DFT results

Task: estimate the HSE06 result for YTiPt6 in P4/mmm.
Answer: energy of formation -1.10 eV per atom

Task: estimate the PBEsol result for MgHf3Ir2NiIn2 in Amm2, orthorhombic.
Answer: energy of formation -0.55 eV per atom

Task: estimate the rVV10 result for TaWCo3Al3 in Pmm2, orthorhombic (remark: doubtful).
Answer: energy of formation -0.14 eV per atom

Task: estimate the HSE06+D3(BJ) result for LuTaS4 in P2/m, monoclinic.
Answer: energy of formation -1.60 eV per atom

Q: What does r²SCAN give for NbV2CrN4 in Cmmm (remark: doubtful)?
A: The energy of formation is -1.09 eV per atom.

Task: estimate the MACE-MPA-0 (machine-learned potential) result for Pb3SiO in Pm-3m, cubic.
Answer: energy of formation -0.12 eV per atom

Q: What does LDA give for Ca2SnN2 in C2/m, monoclinic (remark: doubtful: it includes the strain energy of another functional's geometry)?
A: The energy of formation is -0.88 eV per atom.

Q: What does vdW-DF-cx give for Ga5Al2P5Sb2 in R3m, rhombohedral (remark: doubtful: it includes the strain energy of another functional's geometry)?
A: The energy of formation is -0.28 eV per atom.